* intermetallic WMoCo₂ [P4/mmm]: RPA@r2SCAN E_form 0.12 eV per atom